Calculated properties

H_1 on Al(110) by r2SCAN+rVV10 → d$_{min}$(adatom–Al) at the saddle point of the lowest-energy hopping path 1.72 Å, height above the topmost atom of the clean surface at the saddle point of the lowest-barrier hop 1.33 Å, Bader charge at the saddle point for the most favorable hop -0.85 e, unsigned Hirshfeld spin moment of the adatom in the transition state for the easiest hop 0.00 Bohr magnetons